Computed values

Calculations on Mg₃Sc₆HfTi₂ in Cmmm with GGA-PBEsol (remark: doubtful: it relaxed to a cell whose proportions differ from the given one's by over 8%) yield a near-Fermi-level density of states (DOS, window half-width ≈ 0.4 eV) of 1.128 states/eV per atom, a modulus of rigidity (Hill average) of 33.70 GPa, an E_Hill of 85.43 GPa, a highest Γ-point phonon frequency of the simulation cell of 248.4 1/cm, a formation energy referenced to the P4/mmm phases of MgSc₂Hf and MgSc₂Ti of 5.157 meV/atom and a ν_H of 0.267.